When GeSi2N4 [I-42d] is calculated with r2SCAN, the ΔH$_{f}$ is -0.83 eV per atom.

We ran PBEsol on niobium molybdenum nitride (NbMo$_{3}$N$_{4}$) [P-3m1] (remark: doubtful: it includes the strain energy of another functional's geometry) and found that its ΔH$_{f}$ is -0.77 eV per atom.

We ran PET-OMat-S (machine-learned potential) on ordered Hf$_{0.2}$Ti$_{0.8}$N [I4/m] and found that its ΔH$_{f}$ is -1.78 eV per atom.

When zirconium niobium nitride (Zr$_{4}$NbN$_{5}$) [R-3m] is calculated with SCAN (remark: doubtful: it includes the strain energy of another functional's geometry), the ΔH$_{f}$ is -1.81 eV per atom.

We ran r2SCAN+SOC on intermetallic Zr$_{2}$AgIn [P4mm] (remark: doubtful: it includes the strain energy of another functional's geometry) and found that its ΔH$_{f}$ is -0.07 eV per atom.

When Ir1 Mo1 Se2 Te2 [P2/m] is calculated with PBE, the ΔH$_{f}$ is -0.21 eV per atom.

We ran PW91 on Al1 O6 Sb2 Sc1 [C2/m] and found that its ΔH$_{f}$ is -2.06 eV per atom.

We ran r2SCAN on tungsten titanium oxide (WTiO$_{4}$) [Cmmm] (remark: doubtful: it includes the strain energy of another functional's geometry) and found that its ΔH$_{f}$ is -2.62 eV per atom.